LAK on r2SCAN geometries predicts that an O atom (neighbours Ga at 1.85 Å (which has 4 O), In at 2.06 Å (4 O), In at 2.10 Å (4 O); 2.82 Å from the defect) at an O vacancy holding one H (charge -1; as H on metal; the missing O was bonded to 1 In and 2 Zn; nearest metals In at 1.7 Å, Zn at 1.8 Å, Zn at 1.9 Å, Zn at 2.5 Å and Zn at 3.2 Å) in a-InGaZnO$_{4}$ at a low density of 5.24 g/cm³ (remark: such values missed their lab check; a learned potential made the glass; metals trap two of the electrons, and in HSE06 such forms are almost never as stable as charge +1) has a ¹⁷O QCC (C_Q) of 3.95 MHz and an EFG asymmetry parameter η of 0.23.